Simulation summary

At the GGA-PBEsol level, Rb₂Li₂HfSe₄ (space group C222) shows an E_f of -1.3 eV per atom.
At the GGA-PBEsol level, Lu₂HfO₅ (space group C2/c) shows an E_f of -3.6 eV per atom.